Calculated properties

Within CHGNet 0.3.0 (machine-learned potential), Zn5NiO6 (P3m1) (+1% (0001) biaxial strain) is found to have an elastic strain energy of 1.355 meV per atom and an average of the two in-plane principal stresses (tension taken as positive) of 1.763 GPa. Within GGA-PBEsol, rock-salt InSb (Fm-3m) (-1% uniaxial strain along [111]) is found to have an elastic strain energy of -0.048 meV per atom and a uniaxial normal stress (compression negative) of -0.101 GPa.